Simulation summary

compound & symmetry & system & functional & remark & lowest q = 0 optical phonon frequency ν$_{opt}$ (minus sign if imaginary) [cm^-1] \\
\hline
SiO$_2$ & No. 72 & P = 6 GPa & PET-MAD-S 1.6+D3(BJ) (machine-learned potential) & - & 237.8 \\
CsZn4BiAs2 & P4/mmm, no. 123 & at 2 GPa & HISS+SOC & - & -27.16 \\
VGeP & P4/nmm & on the lattice of TaGeP & HISS & - & 84.13 \\
Cr$_2$Mn$_3$Al intermetallic & No. 123 & +1.5% equibiaxial strain in (001) & MACE-MPA-0 (machine-learned potential) & - & 118.0 \\
VPd$_2$Au intermetallic & No. 123 & +1.5% [100] uniaxial strain & HSE06 & - & 75.34 \\
Co2HfSi2 & I4/mmm & +3.6% shear strain between [100] and [001] & r2SCAN & - & 131.3 \\
NbMoN & Pmn21 & - & PET-OMAD-S (machine-learned potential) & - & 128.5 \\
MgHg$_3$SeTe$_2$S & No. 6 & - & r2SCAN & - & 15.68 \\
Ga$_2$SeS & No. 160 & +1% [1-100] uniaxial strain & r2SCAN+D3(BJ) & - & 20.02 \\
SnSiC & Cm & - & r2SCAN & - & 80.95 \\
Zr5VAu2 & P-4m2 & - & HSE06 & not the ground state & 89.96 \\
MgPd$_3$Cu$_2$ intermetallic & No. 164 & - & HSE06 & - & 96.53 \\
MgPtPd$_2$ intermetallic & No. 123 & biaxially strained by +2% in the (001) plane, cell otherwise fixed & PET-OMat-S (machine-learned potential) & - & 107.0 \\
MgYAuGa intermetallic & No. 216 & +1% [110] uniaxial strain & MACE-MPA-0 (machine-learned potential) & - & 75.64 \\
Mg$_4$Sc$_4$ZnCu intermetallic & No. 65 & - & SevenNet-l3i5 (machine-learned potential) & doubtful: it relaxed to a cell whose proportions differ from the given one's by over 8% & 68.79 \\
ZrCoZn intermetallic & No. 63 & +1.6% [001] uniaxial strain & r2SCAN & - & 133.6 \\